Computed values

compound  case  functional  remark  position of the slab's highest filled level prior to reaction, with the vacuum level set to zero [eV]  LUMO level of the slab before the etch step (E_vac = 0) [eV]
amorphous SiO2 with a surface concentration of 1.4 free –OH sites/nm²  etch step (*O)3Si(OH) + HF(g) → (*O)3SiF + H2O(g) (HF replacing OH), reacting Si initially has O nearest neighbors at 1.62, 1.64, 1.64 and 1.66 Å and loses its bond to the one at 1.62 Å, 1.45 nm² cell  r2SCAN+rVV10  one patch of a glass that a learned potential made; one site of one small amorphous model; the surface is metastable, as it has a lower form  -8.00  -2.21